Simulation summary

* the reaction Rh(C2H4)(PF3)2* → Rh(PF3)2* + C2H4* on Rh(111): harmonic transition-state theory on r²SCAN+rVV10//rev-vdW-DF2 (remark: the same calculation in rev-vdW-DF2 missed its lab check on barriers; the slab's lower magnetic state isn't used) log10 of the forward rate constant in s⁻¹ (200 °C) 5.4, log10 of the forward rate constant in s⁻¹ (300 °C) 6.8, log10 of the forward rate constant in s⁻¹ (400 °C) 7.8, log10 of the backward rate constant in s⁻¹ (300 °C, per site at unit coverages) 7.3
* elementary step SiI₂N(C(CH₃)(NCH₃))(CH₃)* → SiI₂* + Me-amd* on NiSi(111) with mixed Ni/Si termination, Me-amd: N,N'-dimethylacetamidinate: harmonic transition-state theory on rev-vdW-DF2 (remark: this method missed its lab check on barriers; only an estimate, as no saddle converged) log10 of the forward rate constant in s⁻¹ (200 °C) 7.8, log10 of the forward rate constant in s⁻¹ (300 °C) 8.7, log10 of the forward rate constant in s⁻¹ (400 °C) 9.3